Calculations on Li2AcAlTe2SeS (Cm) with HSE06 (remark: doubtful: it includes the strain energy of another functional's geometry) yield a ΔE_mix vs. Cm Li2AcAlSe3S and Cm Li2AcAlTe3S of 7.159 meV/atom.